Calculated properties

| crystal | symmetry | case | theory | remark | result |
|---|---|---|---|---|---|
| HgZnS2 | Cm | N-on-S substitution, Wyckoff position 2a (0.93, 0, 0.32) | r2SCAN with HSE06 band edges | - | unpaired electron number in the q = +3 state 2; unpaired electron number in the q = +2 state 1; unpaired electron number in the q = +1 state 0.00; unpaired electron number in the q = -1 state 0.00 |
| Ca2CrN3 | P-1 | (110) surface, ending in Ca over N | DFT (r2SCAN) | - | surface energy σ 1.01 J/m² |
| RbBS3 | P21/c | Br-on-S substitution, Wyckoff position 4e at (0.06, 0.7, 0.87) | DD-RSH-CAM | - | (+1/-1) charge transition level above the VBM 2.26 eV; (+1/-1) charge transition level below the CBM 2.41 eV |
| lead zirconate titanate 50/50 | R3m | Ru interstitial, in the growth environment that most promotes this defect | r2SCAN with HSE06 band edges | further charges may be stable | ΔHf (EF = E_VBM + Eg/2) 2.64 eV |